First-principles data

1T-HfSe2 monolayer, free-standing, with one top-side Se point vacancy and one Bi atom, at the highest point of the minimum-energy path through the sheet by r2SCAN+rVV10 (remark: the spin state depends on the k-mesh) => Hirshfeld moment of Bi 0.00 μB, net spin moment 1 μB